Simulation summary

## gas-phase dissociative ionization e⁻ + acnac → CH3C(O)CHC(CH3)N⁺ (rearranged) + CH3 + 2 e⁻, parent molecule: the neutral radical of the 4-methylamino-3-penten-2-onato ligand
ωB97M-V//ωB97X-D3(BJ) results
remark: not checked against measurements
thermochemical threshold at 0 K: 8.72 eV

## gas-phase electron-impact dissociative ionization RhH(PF3)2 + e⁻ → PF3⁺ + RhH(PF3) + 2e⁻
PBE0-D3(BJ)//ωB97X-D3(BJ) results
remark: not checked against measurements
thermochemical threshold at 0 K: 12.77 eV

## gas-phase dissociative ionization e⁻ + SiH2(vinyl) → SiH2⁺ + C2H3 + 2 e⁻
ωB97M-V//ωB97X-D3(BJ) results
remark: not checked against measurements
thermochemical threshold at 0 K: 12.13 eV

## gas-phase dissociative ionization e⁻ + InMe3(thf) → InMe2(thf) + CH3⁺ + 2 e⁻, thf: tetrahydrofuran
r2SCAN-D4//ωB97X-D3(BJ) results
remark: not checked against measurements
thermochemical threshold at 0 K: 12.69 eV

## gas-phase ion-pair formation e⁻ + TaF5(py) → TaF4(py)⁺ + F⁻ + e⁻, py: pyridine
PBE0-D3(BJ)//ωB97X-D3(BJ) results
remark: not checked against measurements
thermochemical threshold at 0 K: 8.91 eV

## gas-phase ion-pair formation e⁻ + SiMe3(StBu) → SiMe2(StBu)⁺ + CH3⁻ + e⁻
ωB97M-V//ωB97X-D3(BJ) results
remark: not checked against measurements
thermochemical threshold at 0 K: 9.57 eV

## gas-phase dissociative electron attachment e⁻ + W(SiMe3)F5 → WF5 + SiMe3⁻
ωB97M-V//ωB97X-D3(BJ) results
remark: not checked against measurements
thermochemical threshold at 0 K: 1.04 eV

## dissociative electron capture by gaseous AlFBr2 to give AlBr2⁻ and atomic fluorine
B2GP-PLYP-D3(BJ)//ωB97X-D3(BJ) results
remark: not checked against measurements
thermochemical threshold at 0 K: 4.07 eV

## gas-phase dissociative electron attachment e⁻ + Al(OMe)3 → Al(OMe)2⁻ + OCH3
r2SCAN-D4//ωB97X-D3(BJ) results
remark: not checked against measurements
thermochemical threshold at 0 K: 3.25 eV

## the gas-phase dissociative electron attachment e⁻ + HfCp(NH2)2 → HfCp(NH2) + NH2⁻
r2SCAN-D4//ωB97X-D3(BJ) results
remark: not checked against measurements
thermochemical threshold at 0 K: 3.91 eV

## gas-phase dissociative ionization e⁻ + MoOCl(OiPr) → MoOCl⁺ + OiPr + 2 e⁻
ωB97M-V//ωB97X-D3(BJ) results
remark: not checked against measurements
thermochemical threshold at 0 K: 12.45 eV

## gas-phase dissociative ionization e⁻ + Zr(NMe2)4 → Zr(NMe2)3⁺ + NMe2 + 2 e⁻
ωB97M-V//ωB97X-D3(BJ) results
remark: not checked against measurements
thermochemical threshold at 0 K: 8.96 eV

## Br⁻ formation from gaseous AlFBr2 by electron-induced ion-pair dissociation, leaving AlFBr⁺
CCSD(T)//ωB97X-D3(BJ) results
remark: not checked against measurements
thermochemical threshold at 0 K: 8.99 eV

## gas-phase dissociative ionization e⁻ + PCl2(NEtMe) → PCl2 + NEtMe⁺ (rearranged) + 2 e⁻
ωB97M-V//ωB97X-D3(BJ) results
remark: not checked against measurements
thermochemical threshold at 0 K: 8.30 eV

## Cl⁺ + C + 2e⁻ channel in the electron ionization of gas-phase CCl
r2SCAN-D4//ωB97X-D3(BJ) results
remark: not checked against measurements
thermochemical threshold at 0 K: 17.33 eV

## dissociative electron capture by gaseous MoBr5 to give MoBr4⁻ and atomic bromine
r2SCAN-D4//ωB97X-D3(BJ) results
remark: not checked against measurements
thermochemical threshold at 0 K: -1.20 eV

## electron-attachment-induced cleavage of vapor-phase FNO2 into neutral FNO and the atomic oxygen anion
ωB97M-V//ωB97X-D3(BJ) results
remark: not checked against measurements
thermochemical threshold at 0 K: 1.39 eV

## the gas-phase ion-pair formation e⁻ + IrCp(cod) → IrCp⁻ + cod⁺ + e⁻, cod: 1,5-cyclooctadiene
r2SCAN-D4//ωB97X-D3(BJ) results
remark: not checked against measurements
thermochemical threshold at 0 K: 12.31 eV

## gas-phase dissociative ionization e⁻ + HCOOMe → O2CH⁺ (rearranged) + CH3 + 2 e⁻, parent molecule: methyl formate
PBE0-D3(BJ)//ωB97X-D3(BJ) results
thermochemical threshold at 0 K: 11.32 eV

## the gas-phase ion-pair formation e⁻ + CF3OO → CF3⁺ + O2⁻ + e⁻, parent molecule: trifluoromethylperoxyl radical
ωB97M-V//ωB97X-D3(BJ) results
remark: not checked against measurements
thermochemical threshold at 0 K: 10.24 eV

## gas-phase dissociative electron attachment e⁻ + PHEt → PEt + H⁻
B2GP-PLYP-D3(BJ)//ωB97X-D3(BJ) results
remark: not checked against measurements
thermochemical threshold at 0 K: 2.63 eV

## gas-phase ion-pair formation e⁻ + Mn(allyl) → Mn⁺ + allyl⁻ + e⁻
r2SCAN-D4//ωB97X-D3(BJ) results
remark: not checked against measurements
thermochemical threshold at 0 K: 8.16 eV

## neutral loss of NCO on electron ionization of gaseous AlCl(NCO) (products: AlCl⁺ + NCO + 2 e⁻)
B2GP-PLYP-D3(BJ)//ωB97X-D3(BJ) results
remark: not checked against measurements
thermochemical threshold at 0 K: 12.43 eV

## gas-phase ion-pair formation e⁻ + Mn(MeCp)(CO)3 → Mn(MeCp)(CO)2⁻ + CO⁺ + e⁻
PBE0-D3(BJ)//ωB97X-D3(BJ) results
remark: not checked against measurements; the double hybrid and the other functionals disagree
thermochemical threshold at 0 K: 14.74 eV

## gas-phase dissociative electron attachment e⁻ + SiMe2(SiMe3) → SiMe2 + SiMe3⁻
B2GP-PLYP-D3(BJ)//ωB97X-D3(BJ) results
remark: not checked against measurements
thermochemical threshold at 0 K: 1.64 eV

## gas-phase dissociative electron attachment e⁻ + EtCOMe → CH3CH2CO⁻ + CH3, parent molecule: 2-butanone
PBE0-D3(BJ)//ωB97X-D3(BJ) results
remark: not checked against measurements
thermochemical threshold at 0 K: 3.27 eV

## gas-phase dissociative ionization e⁻ + InMeBr → InMe⁺ + Br + 2 e⁻
ωB97M-V//ωB97X-D3(BJ) results
remark: not checked against measurements
thermochemical threshold at 0 K: 9.60 eV

## gas-phase ion-pair formation e⁻ + Nb(OMe) → Nb⁺ + OCH3⁻ + e⁻
PBE0-D3(BJ)//ωB97X-D3(BJ) results
remark: not checked against measurements; an atom's spin-orbit lowering may be too small
thermochemical threshold at 0 K: 9.53 eV

## gas-phase dissociative electron attachment e⁻ + GaMe2(dmp) → GaMe2 + dmp⁻, dmp: 3-dimethylaminopropyl
r2SCAN-D4//ωB97X-D3(BJ) results
remark: not checked against measurements
thermochemical threshold at 0 K: 3.70 eV

## the gas-phase dissociative electron attachment e⁻ + Sn(OH)(acac) → Sn(acac) + OH⁻, acac: acetylacetonato
r2SCAN-D4//ωB97X-D3(BJ) results
remark: not checked against measurements
thermochemical threshold at 0 K: 2.38 eV

## the gas-phase ion-pair formation e⁻ + IrMe(CO)3 → Ir(CO)3⁻ + CH3⁺ + e⁻
r2SCAN-D4//ωB97X-D3(BJ) results
remark: not checked against measurements
thermochemical threshold at 0 K: 10.00 eV

## gas-phase dissociative ionization e⁻ + CF3CF=CH2 → CF3⁺ + CH2=CF + 2 e⁻, parent molecule: 2,3,3,3-tetrafluoropropene
CCSD(T)//ωB97X-D3(BJ) results
thermochemical threshold at 0 K: 13.64 eV